Simulation summary

Within DFT (PBEsol), an Ag_Mn center in trigonal MnZnS₂ (space group P3m1, No. 156) (substitution level 1/9) (remark: not the ground state) is found to have a calculated energy gap between occupied and unoccupied states of 0.000 eV.

Within WC, a (110)-oriented surface of orthorhombic Fe₂PtPd (space group Pmmm, No. 47) (film thickness 6.5 Å) is found to have a work function φ of 4.9 eV.

Within SCAN, an In_Si center in monoclinic ordered Pt₂Ge₀.₅Si₀.₅ (space group C2/m, No. 12) (substitution level 1/4) (remark: doubtful: it includes the strain energy of another functional's geometry) is found to have a substitution energy E_sub of 2.0 eV.

SiO2 (space group P1) was studied in hybrid DFT (HSE06), where its calculated largest gap near E_F equals 7.467 eV and its calculated energy gap between occupied and unoccupied states equals 7.467 eV. When SiO2 (phase not stated) is measured, the band gap is 9.0 eV (indirect).

Within SevenNet-l3i5+D3(BJ) (machine-learned potential), Sc2Ge4TaNbO16 (space group C2) is found to have a mean atomic volume of 10 A^3/atom.

A neutral Ge vacancy (site 1 of 2) in R8 Ge (space group R-3) (32-atom cell) was studied in rev-vdW-DF2, where its D(E) averaged from about 0.4 eV below to about 0.4 eV above E_F equals 0.254 states/eV per atom.

Within DFT (LDA), the (0001) surface of dhcp Al (space group P63/mmc) (7.1 Å film) is found to have a work function φ of 4.1 eV. In the lab, Al (α-Al, fcc, Fm-3m) shows a work function of 4.28 eV.

Within MACE-MPA-0 (machine-learned potential), trigonal Cd₃S₂Te (space group P-3m1, No. 164) is found to have a mean atomic volume of 23 A^3/atom.